DFT results

## TlCuO (I-4m2), temperature: 300, bands: hse06, carriers: holes, doping: 19
r2SCAN's bands fitted to HSE06's (with spin-orbit coupling) results
electronic band gap used (HSE06 hybrid functional, spin-orbit effects included): 1.38 eV

## Zn3BeB6O13 (R3m)
PBEsol results
rigidity modulus: 101 GPa
Young modulus: 255 GPa

## ordered Mg0.25Cd0.5Zn0.25Sb (Pc)
r2SCAN results
mass density: 5.96 g cm⁻³
decomposition energy (negative if stable): 30 meV/atom
cohesion energy: 2.09 eV atom⁻¹

## PbCu2O4 (I4_1/a), temperature: 300, grain: 50
Boltzmann equation in PET-OMat, on a structure that the potential relaxed and DFT didn't results
MLIP-BTE fraction of phonon thermal conductivity arising from intermode tunneling at 300 K: 10.25 %
proportion of heat-carrying phonon scattering due to 4-phonon interactions at 300 K (Peierls-Boltzmann equation, machine-learning force field): 5.9 %
Λ50 at 300 K (phonon BTE, MLIP): 20.9 nm
300 K lattice thermal conductivity (LTC) along a from the Peierls–Boltzmann equation using a machine-learned potential: 2.99 W/mK
κph,b (300 K, MLIP + BTE): 2.99 W/mK
MLIP-based BTE lattice thermal conductivity along c at 300 K: 3.70 W/mK

## Ba(IO3)2·H2O (C2/c)
r2SCAN+rVV10 results
mass density: 4.82 g cm⁻³
decomposition energy (negative if stable): -6 meV/atom
cohesion energy: 3.65 eV atom⁻¹
measured: density = 4.657 g/cm³ (monoclinic, 291 K)

## NiMn5N5 (P4/mmm)
r2SCAN results
rigidity modulus: 116 GPa
Young modulus: 293 GPa

## LuBiTeO6 (P2_12_12_1)
HSE06 results
calculated min. direct gap: 4.67 eV

## half-Heusler ScPdSb (F-43m), gap: HSE06, wavelength: 248, period: 100, width: 30, height: 150
r2SCAN with the gap of HSE06, with independent particles results
n (film, λ = 248 nm): 2.12
248 nm k value of the film: 2.20

## La4Ir2Sn3Ge2 (C2/m), (10-1) face
r2SCAN results
work function: 2.88 eV

## MgAlVO4 (Imma)
r2SCAN+U results
average volume per atom: 10.1 Å³/atom

## Mg2CrTa2O8 (P-1)
r2SCAN+U results
average volume per atom: 11.4 Å³/atom

## MoSe2 (P-6m2), (0001) surface
r2SCAN+rVV10 results
surface energy: 0.12 J/m²